crystal & space group & system & method & result \\
\hline
ScGaO3 & R32 & - & DFT-LDA & calculated band gap 3.8 eV \\
LuRbOS (11-20) surface & No. 160 & 5.5 Å film & DFT (PBEsol) & E_vac − E_VBM 3.9 eV \\